DFT results

nickel substituting for aluminum at the Σ9 (221)[1$\bar{1}$0] symmetric tilt grain boundary in CsCl-type NiAl, Γ = 1/0.74 nm⁻² (antisite atoms) by DFT-PBEsol (remark: not checked against measurements) -> solute binding energy at the most stable site relative to a substitutional site in bulk NiAl, negative if bound -0.26 eV